Calculated properties

Calculations on IrMnCaO₄ (space group No. 10) with rSCAN (remark: doubtful: it includes the strain energy of another functional's geometry) yield an E_mix (ref. Ca₂IrO₄ and Mn₂IrO₄, both Cmmm) of -33.09 meV atom⁻¹.